Au3SnP7 (space group P2_1/m) | r²SCAN | Vzz at the Sn nucleus -9.53 ×10²¹ V/m² | Sn quadrupolar asymmetry parameter ηQ 0.31
EuB8O11(OH)4 (space group P21) | r²SCAN | Vzz at the Eu nucleus 12.9 ×10²¹ V/m² | Eu quadrupolar asymmetry parameter ηQ 0.85 | magnitude of CQ(Eu) 282 MHz | highest NQR transition frequency for Eu 76.6 MHz
Co3MnN4 (space group I-42m) | r²SCAN | Vzz at the Mn nucleus 0.23 ×10²¹ V/m² | Mn quadrupolar asymmetry parameter ηQ 0.00 | magnitude of CQ(Mn) 1.87 MHz | highest NQR transition frequency for Mn 0.560 MHz | Vzz at the N nucleus -0.54 ×10²¹ V/m² | N quadrupolar asymmetry parameter ηQ 0.26
FrSc(CO3)2 (space group C2/c) | r²SCAN | Vzz at the C nucleus 2.74 ×10²¹ V/m² | C quadrupolar asymmetry parameter ηQ 0.09
AgZn2InS4 (space group I-42m) | r²SCAN | Vzz at the In nucleus -5.31 ×10²¹ V/m² | In quadrupolar asymmetry parameter ηQ 0.00 | magnitude of CQ(In) 99.1 MHz | highest NQR transition frequency for In 16.5 MHz | Vzz at the S nucleus -5.49 ×10²¹ V/m² | S quadrupolar asymmetry parameter ηQ 0.78
Y2ScN3 (space group Immm) | r²SCAN | Vzz at the Y nucleus -1.43 ×10²¹ V/m² | Y quadrupolar asymmetry parameter ηQ 0.93 | Vzz at the Sc nucleus 2.05 ×10²¹ V/m² | Sc quadrupolar asymmetry parameter ηQ 0.40 | magnitude of CQ(Sc) 10.9 MHz | highest NQR transition frequency for Sc 2.30 MHz
Hf6C4P (space group Cmcm) | r²SCAN | Vzz at the P nucleus -3.53 ×10²¹ V/m² | P quadrupolar asymmetry parameter ηQ 0.80
LaCuSnSe2S (space group Cmcm) | r²SCAN | Vzz at the La nucleus -6.80 ×10²¹ V/m² | La quadrupolar asymmetry parameter ηQ 0.16 | magnitude of CQ(La) 33.9 MHz | highest NQR transition frequency for La 7.24 MHz | Vzz at the Cu nucleus 1.06 ×10²¹ V/m² | Cu quadrupolar asymmetry parameter ηQ 0.71